{"compound": "bare monoclinic-phase ZrO2 (-111) substrate", "system": "surface Zr atom (bonded to 6 O, and to O of the adsorbate; 1.2 Å below the adsorbate-free surface's top heavy atom) beside reacted H2O (split into OH (on Zr) and H (on O)), adsorbed at an areal density of 0.75/nm²", "method": "r2SCAN+rVV10", "remark": "other products may be lower", "shortest bond length Zr-O [Å]": 2.11, "longest bond length Zr-O [Å]": 2.34, "bond length Zr-O (to the adsorbate) [Å]": 2.05}